{"compound": "tetragonal Sc4CoNi2 intermetallic", "space_group": "I4/mmm", "method": "revTPSS", "ρ_calc [g/cm^3]": 5.08, "DOS(E_F) [per eV per atom]": 0.81}
{"compound": "Pr4AsS3", "space_group": "R-3m", "system": "no spin", "method": "r2SCAN", "ρ_calc [g/cm^3]": 5.99, "DOS(E_F) [per eV per atom]": 0.421}
{"compound": "tetragonal HfZn2Ga intermetallic", "space_group": "P4/mmm", "method": "r2SCAN+rVV10", "ρ_calc [g/cm^3]": 9.96, "signed distance to the hull of all other phases (positive above) [meV atom⁻¹]": -23, "crystal binding energy relative to isolated atoms [eV atom⁻¹]": 3.67, "DOS(E_F) [per eV per atom]": 0.26}
{"compound": "monoclinic NiVO4 (nickel vanadium oxide)", "space_group": "C2/c", "method": "r2SCAN+U", "ρ_calc [g/cm^3]": 4.30, "signed distance to the hull of all other phases (positive above) [meV atom⁻¹]": 122}